We ran r2SCAN+rVV10 on rev-vdW-DF2 geometries on an ordered monolayer of the carboxylic acid C13H10O2 (R-COOH → RCOO* + H*, R = biphenyl-4-yl, H* on a surface anion) on bare ZnO(10$\bar{1}$0) in the wurtzite structure (remark: this kind of calculation missed its lab check) and found that its energetically most favorable coverage on a per-molecule basis (out of 2.39, 2.98 and 3.98) is 2.98 molecules/nm².

When an O atom (bonded to 2 Si at 1.64 to 1.65 Å with an angle of 141°; 2.0 Å from the defect's centre; at the Si/SiO2 interface at the channel's lower face) at a Si dangling bond (backed by two Si and one O) with added F (charge 0; 0.2 Å into the amorphous SiO2 from the Si/SiO2 interface at the channel's lower face) in a stack of La-doped HfO$_{2}$/SiO$_{2}$ bilayer on the Si(001) substrate is calculated with r2SCAN ΔSCF on HSE06 geometries (remark: atoms' shifts narrowly missed their lab check; one small model of the interface), the O 1s CLS vs. the same atom with the defect absent is 0.16 eV.

We ran DFT (r2SCAN) on a Zn atom (bonded to 4 O; 2.92 Å from the defect) at an O vacancy with one H 2.1 Å away (charge -1; as H on metal; the missing O was bonded to 2 In and 2 Zn; the metals nearest to the vacant site are Zn at 1.7 Å, In at 2.0 Å, Zn at 2.3 Å, In at 2.6 Å and Zn at 2.6 Å) in amorphous ternary oxide containing indium and zinc in a mole ratio of 1 to 3 (remark: not checked against measurements; a learned potential made the glass; it may ionize in a larger cell; metals trap two of the electrons, and in HSE06 such forms are almost never as stable as charge +1; without the cell's charged background, about 0.2 eV higher per unit of positive charge; with the core hole its sign may differ) and found that its ΔE$_{B}$(Zn 1s, initial state) with respect to the pristine-film Zn average is -0.04 eV and its initial-state ΔBE(Zn 1s) vs. the same atom without the defect is -0.14 eV.

When a C atom (in C8H21N2Si; bonded to 3 H and C; one of 6 alike) of reacted SiH2(NHtBu)2 (split into C8H21N2Si (on O) and H (on Mo)) on p(2×1)-O/Mo(110) (0.5 ML, threefold hollow) (0.55 nm⁻² coverage) is calculated with RPBE ΔSCF on r2SCAN+rVV10 geometries (remark: not checked against measurements; other products may be lower), the core-level C 1s binding-energy shift (relative to C bonded to 3 H and C in gaseous SiH2(NHtBu)2, after adding the adsorbate-free surface's work function) is -0.51 eV.

We ran LAK on r2SCAN geometries on an O atom (bonded to 4 In; 2.85 Å from the defect) at interstitial H (charge -1; as H on metal; nearest metals In at 1.8 Å, Ga at 2.1 Å, In at 2.7 Å, In at 2.9 Å and In at 3.3 Å) in amorphous ternary oxide containing indium and gallium in a mole ratio of 3 to 1 (remark: such values missed their lab check; a learned potential made the glass; usually not the lowest form at this charge) and found that its NQCC C_Q for ¹⁷O is -1.64 MHz.

When a Pd$_{\mathrm{i}}$ center in ZrHfO$_{4}$ in P2$_{1}$ (ordered phase of the alloy) is calculated with DD-RSH-CAM (remark: a further charge may be stable; a lower state may be missing; this method missed its lab check), the highest thermodynamically stable charge state is 4 e and the minimum stable charge state is -4 e.

When the reaction SiH2I2* → SiH2I* + I* on Si-terminated tetragonal WSi2(112) precovered with 6.4 Br per nm² (1.24 nm² cell) is calculated with rev-vdW-DF2 (remark: the layer has a lower arrangement that the search missed; the surface itself rearranges; the layer rearranges into a higher form than its reference, and a lower one may exist), the breaking Si-I bond distance at the TS is 2.88 angstrom, the magnitude of the imaginary frequency at the transition state in the rigid-slab approximation is 65 cm-1, the net adsorbate charge at the transition state from Bader analysis is -0.13 e and the zero-point vibrational energy correction to the forward reaction barrier is -0.03 eV.

When the gas-phase ion-pair formation e⁻ + Cr(C2Me2)(CO)4 → Cr(CO)4⁻ + MeC≡CMe⁺ + e⁻ (C2Me2: 2-butyne) is calculated with ωB97M-V//ωB97X-D3(BJ) (remark: not checked against measurements), the thermochemical onset at 0 K is 9.64 eV.